formula, symmetry, system, functional, density [g/cm^3], mean NN distance [Å]
Cd3MnAs2I2, P3m1, spins alternating (0001) planes, PBEsol, 5.176, 2.611